First-principles data

Crystal & Space group & Case & Functional & Remark & Result & expt. \\
\hline
CuTiHf & I4mm, tetragonal & - & MS2 & doubtful: it includes the strain energy of another functional's geometry & formation enthalpy -0.14 eV per atom & - \\
RuZr$_{2}$Ge & P2$_{1}$/m, monoclinic & - & GGA-PBEsol & - & volume per atom 18.4 Å3/atom & - \\
AlSr$_{2}$AsO$_{6}$ & Fm$\bar{3}$m, cubic & - & r²SCAN & - & volume per atom 10.7 Å3/atom & - \\
D019 Co$_{3}$Mo & - & - & HSE12s & - & magnetization M 2.21 Bohr magnetons per atom & - \\
Al$_{2}$Pd$_{4}$YLu & P$\bar{6}$m2, hexagonal & - & GGA-PBEsol & - & bulk modulus B 121 GPa & - \\
Rb2Li2PtO4 & C2/m & - & HISS & - & theoretical energy band gap 3.76 eV & - \\
indium(III) sulfide & C2/m, monoclinic & - & HSE & - & ρ$_{calc}$ 4.657 g/cc; average nearest-neighbor distance 2.566 Å; unit-cell edge length a 6.573 Å; cell parameter along the b axis 11.39 Å; lattice parameter c 6.600 Å; conventional-cell β 109.8 deg & In2S3 (β, I41/amd): density 4.63 g/cm³ (300 K) \\
Ba2SrRuO6 & I4/m & - & GGA-PBEsol & not the ground state & volume per atom 15.2 Å3/atom & - \\
AlZn$_{3}$Mg$_{2}$ & R$\bar{3}$m, rhombohedral & -0.8% biaxial strain in the (0001) plane & r²SCAN & - & theoretical energy band gap 0.00 eV & - \\
HfSiC$_{2}$ & P6$_{3}$mc, hexagonal & at 2.5 GPa & GGA-PBEsol & doubtful: two programs disagree under PBEsol & isotropic average of the lattice thermal conductivity tensor at 300 K 26.33 W/(m K); phonon thermal conductivity perpendicular to the c-axis at 300 K 33.16 W/(m K); lattice contribution to the c-axis thermal conductivity at 300 K 12.68 W/(m K); lattice thermal conductivity (κ$_{xx}$ + κ$_{yy}$ + κ$_{zz}$)/3 at 300 K with one isotope per element 26.98 W/(m K) & - \\
ordered Zr$_{2.5}$Ti$_{0.5}$Si$_{2}$ & P4/m, tetragonal & - & r²SCAN & - & phonon contribution to the basal-plane electrical resistivity at 300 K 41.64 micro-ohm cm; phonon resistivity ρ$_{ph}$ parallel to c at T = 300 K 35.05 micro-ohm cm; electron-phonon mass enhancement parameter λ 0.367; electron mean free path at 300 K 4.253 nm & - \\
ordered GaAs$_{0.25}$Sb$_{0.75}$ & Amm2, orthorhombic & - & r²SCAN & - & volume per atom 27.3 Å3/atom & - \\
VTiCN & P4mm, tetragonal & - & HSE & - & theoretical energy band gap 0.00 eV & - \\
Cu$_{2}$Ir & Immm, orthorhombic & - & HSE & - & theoretical energy band gap 0.00 eV & - \\
AgYSrSe$_{3}$ & Cmcm, orthorhombic & - & PET-OMAD-S (machine-learned potential) & - & formation enthalpy -1.53 eV per atom & - \\
Zn$_{4}$CoMn & P4/mmm, tetragonal & -3% uniaxial strain along [100] & HSE & - & volume per atom 14.2 Å3/atom & - \\